At the DFT (r2SCAN) level, KNa2VO8 (space group #121) (remark: doubtful: the cell and its end members may not have kept one structure) shows a formation energy referenced to the I-42m phases of K3VO8 and Na3VO8 of 17.42 meV per atom.